r2SCAN+D3(BJ)-ATM gives Nb substituting for W in WN2 (Fd-3m) (1 in 8) (remark: doubtful) a net μ_spin per cell of 0.000 μ_B and a maximum spin magnetic moment on a single atom of 0.000 μ_B. sX-LDA predicts that Sr replacing K in rinneite K₃NaFeCl₆ (1 in 12) has a net μ_spin per cell of 17 μ_B and a maximum spin magnetic moment on a single atom of 3.839 μ_B. PBEsol predicts that a neutral Sr vacancy defect (site 1 of 2) in Sr₅Cu₂O₈ (I4/mmm, tetragonal) (45-atom cell) (remark: doubtful: the moment doesn't fit the electron count, so bands are partly filled on this k-mesh) has a net μ_spin per cell of 1.724 μ_B and a maximum spin magnetic moment on a single atom of 0.080 μ_B. r2SCAN predicts that Co replacing Ge in orthorhombic GeSe (1 in 16) has a net μ_spin per cell of 3 μ_B and a maximum spin magnetic moment on a single atom of 2.358 μ_B.